Computed values

BaSi2 [P6/mmm], +0.5% uniaxial strain along [11-20]; PBEsol; density of states N(E) averaged over approximately EF ± 0.2 eV 0.579 states/eV per atom; average Fermi velocity 5.493 10⁵ m/s; E(ε) − E(0) 0.075 meV/atom; uniaxial stress (+ tensile, − compressive) 0.146 GPa
Cd2Sn2BiAs3 [C2]; PBEsol (remark: without LO-TO splitting); highest phonon wavenumber at q = 0 (without LO–TO splitting) 214 cm^-1
Al3NiSc3Si2 [P-62m]; HSE06; density of states N(E) averaged over approximately EF ± 0.2 eV 0.331 states/eV per atom
AlKSeTe [I2_12_12_1]; r2SCAN; maximum distance from Te to its first-shell neighbors 2.622 Å
Zn3S2Te [I-4m2], -0.5% uniaxial strain along [001]; PBEsol; average volume per atom 21.9 A^3/atom
ordered Mg0.8Hg0.2S0.4Se0.6 [R3m]; PET-OMAD-S (machine-learned potential) (remark: without LO-TO splitting); highest phonon wavenumber at q = 0 (without LO–TO splitting) 369 cm^-1
Y3InC [Pm-3m]; PBEsol; G_VRH 67.37 GPa; E_VRH 159.4 GPa; elastic stiffness coefficient c11 180.9 GPa; elastic stiffness coefficient c12 35.13 GPa; elastic stiffness coefficient c44 63.94 GPa; Voigt-Reuss-Hill Poisson ratio ν_VRH 0.183
ordered In0.4Ga0.2Al0.4N [Imm2]; GW (G₀W₀@PBEsol); theoretical band gap 2.02 eV
TiRuIr6 [P4/mmm]; vdW-DF; average volume per atom 15.0 A^3/atom
SnIn2CaO6 [R3], (10-10) biaxial strain, ε = +1.5%; PBEsol (remark: without LO-TO splitting); highest phonon wavenumber at q = 0 (without LO–TO splitting) 581 cm^-1
Ga6RhLa [P4/mmm]; PET-OMAD-S (machine-learned potential); average volume per atom 18.4 A^3/atom
CdHf [P4/nmm]; LDA (remark: doubtful); average Fermi velocity 4.169 10⁵ m/s
Nb5TiC3 [R3]; r2SCAN; ρ_calc 7.268 g/cc; mean nearest-neighbour distance 2.176 Å; lattice constant a 5.399 Å; lattice constant c 14.89 Å; Nb-site bond length averaged over the 3 nearest neighbours 2.191 Å
AlBAs2 [P-4m2], uniaxial strain ε = -1.6% along [001]; PBEsol; average volume per atom 17.9 A^3/atom
Pt4AsP6N [P1]; r2SCAN; average nearest-neighbor distance for arsenic atoms 2.234 Å
PbGe2S6 [Fdd2]; r2SCAN; mh* (harmonic average over directions) 1.341 m_0; G_VRH 8.34 GPa; E_VRH 20.70 GPa; Voigt-Reuss-Hill Poisson ratio ν_VRH 0.241; longitudinal sound velocity vl (polycrystalline) 2.631 km s⁻¹; vt (polycrystal) 1.536 km s⁻¹
Rb2SCl4IBr [I4mm]; evGW@r²SCAN; theoretical band gap 3.56 eV
SnGe [Cm]; PET-MAD-S 1.6 (machine-learned potential); average volume per atom 27.6 A^3/atom
CdCN2 [R-3m], +3% (11-20) biaxial strain, out-of-plane dimension fixed; TASK; theoretical band gap 3.24 eV
BiSrK [F-43m]; PET-OMat-S (machine-learned potential); min. optical phonon freq. at Γ (imag. as negative) 86.65 cm^-1; isotropic average of the lattice thermal conductivity tensor at 300 K 1.821 W/(m·K); mean phonon thermal conductivity κph at 300 K, excluding phonon-isotope scattering 1.825 W/(m·K)
ZnSe [Fm-3m], +3% biaxial strain in the (001) plane; r2SCAN; ρ_calc 6.164 g/cc; mean nearest-neighbour distance 2.594 Å; shortest Se–neighbor distance in the first coordination shell 2.594 Å; maximum distance from Se to its first-shell neighbors 2.738 Å; strain along the (001) plane normal -2.411 %; vs lab value: unstrained ZnSe (F-43m): density 5.26 g/cm³ (300 K)
TaHfMg2N4 [P2/m]; vdW-DF-cx; density of states N(E) averaged over approximately EF ± 0.2 eV 0.199 states/eV per atom
GaLi2O2F [P-3m1]; LAK; theoretical minimum direct band gap 5.605 eV
Cd2In2O5 [R3m]; MACE-MPA-0 (machine-learned potential) (remark: without LO-TO splitting); highest phonon wavenumber at q = 0 (without LO–TO splitting) 545 cm^-1